First-principles data

[GGA-PBE] ScGa₂BN₄ (Pm), in the unit cell of ScAl₂BN₄: mean nearest-neighbour (NN) spacing = 1.769 Å, mean Ga-site bond distance (CN = 4) = 1.923 Å
[GGA-PBEsol] LiAlPBr (P6₃mc), in the unit cell of LiAlPCl: mean nearest-neighbour (NN) spacing = 2.348 Å, mean Br-site bond distance (CN = 4) = 2.730 Å
[GGA-PBE] InCrO₃ (R3c), (10-10) plane strained biaxially by +2%, remaining dimensions unchanged: mean nearest-neighbour (NN) spacing = 2.044 Å, minimum first-shell coordination distance d_min of O = 2.011 Å, distance from O to its farthest first-shell neighbor = 2.310 Å
[GGA-PBEsol] ScAlIn₂O₆ (R3), under uniaxial strain of -4.5% in the [0001] direction, other dimensions fixed: mean nearest-neighbour (NN) spacing = 1.957 Å, minimum first-shell coordination distance d_min of Sc = 2.024 Å, distance from Sc to its farthest first-shell neighbor = 2.146 Å